{"compound": "β-Si3N4(0001) (6.0 NH2/nm², 6.0 NH/nm²)", "system": "F atom (bonded to N of the surface) of reacted F2 (split into FH2N (with NH2 from the slab, with no bond to the surface) and F (on Si)), adsorption density 0.67 nm⁻²", "method": "HSE06 ΔSCF on r2SCAN+rVV10 geometries", "remark": "not checked against measurements; other products may be lower; less sure, as electrons probably drifted into a level that the hole pulls down", "BE(F 1s) − BE(F 1s, F bonded to F in F2 gas) [eV]": -6.25}
{"compound": "Ru(0001) slab with an ordered (2×2) overlayer of O adatoms in threefold hcp positions (¼ monolayer)", "system": "F atom (in F3S, which has no bond to the surface; bonded to S; one of 3 alike) of reacted SF6 (split into F3S (with no bond to the surface) and 3 × F (on Ru)), adsorption density 0.99 nm⁻²", "method": "r2SCAN ΔSCF on r2SCAN+rVV10 geometries", "remark": "not checked against measurements; other products may be lower; a charge-transfer final state, so the main line may lie higher", "F 1s binding energy shift relative to F bonded to S in gas-phase SF6 (work function of the adsorbate-free surface added) [eV]": -2.61, "final-state component ΔE_final of the F 1s shift from F bonded to S in SF6 gas, after addition of the work function of the surface without adsorbate [eV]": -2.79}
{"compound": "amorphous Al2O3 with a surface OH density of 7.2 nm⁻²", "system": "F atom (bonded to Al of the surface; accepting an H bond from O; one of 2 alike) of reacted ClF3 (split into ClFO (with O from the slab, with no bond to the surface) and 2 × F (on Al)), adsorption density 0.90 nm⁻²", "method": "HSE06 ΔSCF on r2SCAN+rVV10 geometries", "remark": "not checked against measurements; one small patch, and a learned potential made the glass; the surface is metastable, as it has a lower form; other products may be lower", "F 1s CLS w.r.t. site-averaged Cl-bound F in ClF3(g) [eV]": -4.27}
{"compound": "fully H-covered 4H-SiC(0001) (one adatom on each surface Si site)", "system": "F atom (bonded to Si of the surface; accepting an H bond from F) of reacted XeF2 (split into Xe (with no bond to the surface), HF (with H from the slab, with no bond to the surface) and F (on Si)), adsorption density 1.02 nm⁻²", "method": "HSE06 ΔSCF on r2SCAN+rVV10 geometries", "remark": "not checked against measurements; other products may be lower", "ΔBE(F 1s) vs. F bonded to Xe in XeF2(g) [eV]": 0.01}